Simulation summary

Calculations on one CO2 molecule in amorphous TiSi2O6 network with r2SCAN+rVV10 (remark: not checked against measurements; a learned potential made the glass; for the intact gas, which may also react with the glass; in some cells counted from a lower form of the glass) yield an energy of solution at the energetically preferred site (w.r.t. the free gas, negative means bound, median of 5 model cells) of -0.52 eV and a median of the minimum-energy-site solution energies of 5 cells (ZPVE included, free gas as reference, negative means bound) of -0.50 eV.
Calculations on one NH3 molecule in amorphous As2Se3 network with rev-vdW-DF2 on r2SCAN+rVV10 geometries (remark: not checked against measurements; a learned potential made the glass; in some cells counted from a lower form of the glass) yield an energy of solution at the energetically preferred site (w.r.t. the free gas, negative means bound, median of 5 model cells) of -0.57 eV.
With PBE0-D3(BJ) on r2SCAN+rVV10 geometries, we obtain for one He atom in amorphous La2O3 network (remark: not checked against measurements; a learned potential made the glass; in some cells counted from a lower form of the glass, or a structure isn't fully relaxed) an energy of solution at the energetically preferred site (w.r.t. the free gas, negative means bound, median of 5 model cells) of 0.11 eV.
With r2SCAN on r2SCAN+rVV10 geometries, we obtain for one N2 molecule in a-SiOₓ (x = 1.75, Si40O70 model) (remark: not checked against measurements; the glass is a bond-switching model) an energy of solution at the energetically preferred site (w.r.t. the free gas, negative means bound, median of 5 model cells) of -0.08 eV.
With rev-vdW-DF2 on r2SCAN+rVV10 geometries, we obtain for one triplet O2 molecule in amorphous ZrO2 network (remark: not checked against measurements; a learned potential made the glass; the search can miss sites where the gas takes an electron or reacts; in some cells the gas is partly an ion, which semilocal DFT favours, or some of the gas's spin passes to the glass) an energy of solution at the energetically preferred site (w.r.t. the free gas, negative means bound, median of 5 model cells) of 0.88 eV.